PW6B95-D3(BJ)//ωB97X-D3(BJ) gives the gas-phase abstraction Ru(C2H5)Cp(CO)2 + H → Ru(C2H4)Cp(CO)2 + H2 (remark: the same calculation in ωB97M-V missed its lab check on activation energies) an enthalpy barrier at 298 K with respect to the free reactants on the doublet potential energy surface of 10.5 kJ mol⁻¹.
r2SCAN+rVV10//rev-vdW-DF2 predicts that BCl$_2$(ads) → BCl(ads) + Cl(ads) on the Ni(111) surface (remark: the same calculation in rev-vdW-DF2 missed its lab check) has a forward barrier E$_a$,fwd, referenced to the adsorbed reactant of 0.15 eV.
r2SCAN+rVV10 predicts that the reaction Si-O + HF → Si-F + H-O of one molecule with one Si-O bond in organosilicate glass (SiCOH) with two methyl groups to three Si (modelled as Si27C18O45H54) (at one 1.63 Å bond picked as typical, with the attacked Si bonded to 3 O and 1 C, and the leaving O to 2 Si at an angle of 145° to the bond, with the molecule beside it, before it reacts) (remark: the glass is a bond-switching model) has a Bader charge on Si at the site of attack of 3.15 e, a partial charge (Bader) on the leaving O of -1.64 e, a Bader effective charge of the F atom originating from the molecule of -0.81 e and a q$_{Bader}$(transferred H) of 0.77 e.
HSE06 ΔSCF on r2SCAN+rVV10 geometries gives a C atom (in C3H7ClSi; bonded to 2 H, C and Si) of the adsorbed product of the step O-H* + O-Si(nPr)Cl2* → (O)2Si(nPr)Cl* + HCl (earlier: Si(nPr)Cl3 binds at O-H and loses Cl as HCl) on amorphous SiO2 with 4.1 OH per nm² (coverage 0.69 per nm²) (remark: its lab check passed, but had no case like this; one small patch, and a learned potential made the glass; the surface is metastable, as it has a lower form; the product may have lower forms) a C 1s binding energy (referenced to the vacuum level of the adsorbate-free surface, calibrated to one measured line) of 290.27 eV.
r2SCAN+rVV10 gives the reaction H2S(g) → S(surface) + H2(g) on Ru(0001) surface carrying 5.3 adsorbed sulfur atoms per nm², with no termination before adsorption (0.76 nm² cell) (remark: this method missed its lab check) a mean reaction energy between zero coverage and this coverage of -2.67 eV.
r2SCAN+rVV10 gives a free-standing (011) slab of polar orthorhombic (Pca21) HfO$_2$ with 10 cation layers (polar axis c, bare) (remark: not checked against measurements; it may have no barrier to the lower form; only metastable) an ECN of cation layer 1 from the P+ surface of 5.3, an ECN of cation layer 2 from the P+ surface of 6.7, an ECN of cation layer 3 from the P+ surface of 6.2, an ECN of cation layer 4 from the P+ surface of 6.5, an ECN of cation layer 5 from the P+ surface of 6.4 and an ECN of cation layer 6 from the P+ surface of 6.6.
scalar-relativistic Hartree-Fock predicts that an isolated pair of neutral O and Lu atoms (lowest electronic state found, relative to the separate atoms) (remark: not checked against measurements) has an interaction potential at an internuclear distance of 0.5 Å of 832.7 eV, an interaction potential at an internuclear distance of 0.6 Å of 456.1 eV, an interaction potential at an internuclear distance of 0.7 Å of 253.5 eV, an interaction potential at an internuclear distance of 0.8 Å of 142.5 eV, an interaction potential at an internuclear distance of 0.9 Å of 80.68 eV and an interaction potential at an internuclear distance of 1 Å of 46.22 eV.
r²SCAN predicts that a Mg interstitial defect in YAl$_3$N$_4$ (Cm) (an ordered alloy) has a magnesium Bader net charge at a total defect charge of +2 of 1.69 e and a magnesium Bader net charge at a total defect charge of 0 of 1.70 e.
detailed balance with unit sticking on r2SCAN+rVV10//rev-vdW-DF2 predicts that CHCCHCHCCH adsorbed on W(110) (remark: the same calculation in rev-vdW-DF2 missed its lab check on binding energies) has a lg(k$_{des}$/s⁻¹) at T = 200 °C of -79.7, a lg(k$_{des}$/s⁻¹) at T = 300 °C of -62.2 and a lg(k$_{des}$/s⁻¹) at T = 400 °C of -49.9.
rev-vdW-DF2 predicts that CH3N(C)CH2CH2N(CH2)CH3 adsorbed on Al/Ni-terminated NiAl(110) (remark: this method missed its lab check) has an E$_{form}$ (ref. CH$_4$(g), NH$_3$(g), H$_2$(g)) of 6.60 eV.
r2SCAN+rVV10 predicts that the surface of amorphous InGaZnO$_4$, initially clean, with HBr adsorbed at an areal density of 7.7 nm⁻² (1.16 nm² cell) (remark: a rebuilt layer, which a real surface needn't reach; from a provisional projection; one patch of a glass that a learned potential made) has a mean ICOHP in the starting surface of the gallium–oxygen back bonds that remain intact, surface Ga subsequently bonded to 1 added Br of -5.95 eV and a post-modification mean ICOHP of surviving back bonds to O at surface Ga bonded to 1 added Br of -5.31 eV.
harmonic transition-state theory on RPBE//rev-vdW-DF2 gives the reaction cyclo[CH2CH2CHCHCH2CHCHCH]* + O* → cyclo[CH2CHCHCHCH2CHCHCH]* + OH* on Rh(111) (remark: a lower path, on which other bonds change too, may exist) a log10 of the site-normalized forward rate constant in s⁻¹ at unit coverages, 200 °C of 0.0, a log10 of the site-normalized forward rate constant in s⁻¹ at unit coverages, 300 °C of 2.3, a log10 of the site-normalized forward rate constant in s⁻¹ at unit coverages, 400 °C of 3.9 and a log10 of the backward rate constant in site⁻¹ s⁻¹ at 300 °C and unit coverages of 2.2.
HSE06 predicts that a vacancy on the C sublattice next to a vacancy on the Si sublattice in 3C-silicon carbide (in its lowest form at each charge) (remark: not checked against measurements) has a lowest principal value of the force dipole tensor at defect charge q = 0 (positive when it dilates the crystal) of -5.9 eV, an intermediate principal elastic dipole component, charge 0 (sign convention: positive = expansive) of -5.9 eV and a largest principal value of the elastic dipole tensor in charge state 0 (positive for lattice expansion) of 5.2 eV.
r²SCAN gives wurtzite-type Al$_{0.67}$Sc$_{0.33}$N with gallium substituted on 8.33% of the cation sites ((0001) film at +2% biaxial strain, one quasi-random Al28Sc16Ga4N48 cell, uniform polarization reversal through the layered hexagonal structure) (remark: the same calculation in r2SCAN+rVV10 missed its lab check; real films switch at far lower fields) a homogeneous-switching coercive field from the path's steepest slope, forward of 15.7 MV/cm and an intrinsic coercive field from the maximum slope of the switching path, backward of 15.7 MV/cm.
PBEsol predicts that C40 niobium disilicide (remark: not checked against measurements) has a (ħω_p,a)² of 9.15 eV² and a c-axis Drude plasma energy squared of 15.7 eV².
ωB97M(2) with measured sublimation enthalpies and rev-vdW-DF2's formation energy of the solid predicts that the reaction Co(CH2CHCH2)(CO)3(g) + 2 SiH3CH3(g) → CoSi2(s) + 3/2 C2H4(g) + C2H2(g) + 3 CO(g) + 9/2 H2(g) (remark: the same calculation in ωB97M-V missed its lab check) has an enthalpy of reaction at 298 K of 5.88 eV.